r²SCAN gives the (21-30) facet of 4H-ZnS a surface energy γ of 0.56 J/m². r²SCAN gives the (100) facet of orthorhombic ZnGeN2 (space group Pca21) a surface energy γ of 2.08 J/m². r²SCAN predicts that the (100) facet of cubic TiRhBi (space group F-43m) has a surface energy γ of 1.41 J/m². r²SCAN+rVV10 predicts that the (11-20) facet of hexagonal Cs4Ba3Bi(CO3)4SeF3 (space group P-6m2) (remark: perhaps lowered by a distortion) has a surface energy γ of 0.69 J/m².